DFT results

| compound | case | functional | remark | mean Zr ECoN | average Zr–ligand distance in the first coordination shell [Å] | avg. Zr partial charge (Bader) [e] | mean change in the vectors of bonds distant from the dopant sites [Å] |
|---|---|---|---|---|---|---|---|
| free-standing rutile (P42/mnm) TiO₂(110) slab with 6 cation layers | p(2×1), clean surfaces, 1 Zr on Ti sites per 38 Å², dopants in the top cation layer | r²SCAN+rVV10 | not checked against measurements | 4.9 | 2.015 | 2.62 | 0.01 |